Crystal; Space group; System; Theory; Remark; Result
La-Rh-Al compound LaRhAl2; Cmcm, No. 63; (110) slab, 11.8 Å slab; r2SCAN+SOC; -; theoretical band gap Eg 0.0 eV
Y-Rh-Zn compound YRh2Zn4; P42/mnm, No. 136; (100) slab, 14.7 Å slab; SOGGA; -; average DOS within approximately ±0.2 eV of the Fermi level 0.384 states/eV per atom
Hf4VC5 (hafnium vanadium carbide); R-3m, No. 166; neutral antisite vanadium on the Hf sublattice (site 2 of 2), supercell of 30 atoms; r2SCAN+SOC; -; average DOS within approximately ±0.4 eV of the Fermi level 0.271 states/eV per atom
Y3RuNi2; P4/mmm; (101) surface, 12.7 Å film; DFT (r2SCAN); -; E_vac − EF 3.3 eV
Ca-La-Ir compound CaLaIr; Pnma, No. 62; neutral La vacancy (VLa), supercell of 24 atoms; DFT (r2SCAN); -; "mean outward NN displacement Δr around the defect 0.221 Å; greatest distance moved by any host atom 0.558 Å"
Hf3Mn2Pd; P4/mmm; (110) surface, 6.7 Å film; PBEsol+DMFT; -; theoretical band gap Eg 0.0 eV
CaAuP (calcium gold phosphide); P63/mmc, No. 194; (11-20) slab, 4.2 Å slab; hybrid DFT (HSE06); -; theoretical band gap Eg 1.3 eV
LaCu2F6 (lanthanum copper fluoride); C2/m, No. 12; (010) slab, 8.1 Å slab; hybrid DFT (HSE06); -; electron affinity 4.6 eV
YMn2Ge2; I4/mmm; neutral Y-on-Mn antisite defect, 25-atom cell; hybrid DFT (HSE06); -; "average DOS within approximately ±0.4 eV of the Fermi level 0.277 states/eV per atom; spin polarization near the Fermi level -26.37 %; total spin magnetic moment of the cell 34.5 μB; largest local magnetic moment (spin contribution) 4.041 μB"
Ti3Nb2Al2; R-3m; neutral Nb-on-Ti antisite (next to 6 Al, 2 Nb and 6 Ti), 28-atom cell, from the pure elements; OFR2; doubtful: it includes the strain energy of another functional's geometry; energy of formation 0.2 eV
AsSeCl; P63mc; sheet, 1 layer; r2SCAN+D3(BJ); doubtful; electron affinity 5.3 eV
CaCuSb (calcium copper antimonide); P63/mmc, No. 194; (11-20) slab, 6.6 Å slab; DFT (PBEsol); -; electron affinity 3.8 eV
InTaO4; Cmmm; -; MACE-MPA-0 (machine-learned potential); -; formation energy from the elements -2.5 eV atom⁻¹
Mn-Co-Zn compound Mn2CoZn; -; film, in (110) orientation,, approx. thickness 8 Å, Hg instead of the outermost Zn; HSE12s; -; net magnetic moment μ 2.5 μ_B/atom
Hf-Zn compound Hf6Zn7; R-3m, No. 166; (10-11) slab, 13.3 Å slab; DFT (PBEsol); -; average DOS within approximately ±0.2 eV of the Fermi level 0.944 states/eV per atom
rutile-type ZrO2; -; neutral H interstitial (H_i), O-rich environment, 24 atoms per supercell; MACE-MPA-0 (machine-learned potential); -; energy of formation 0.0 eV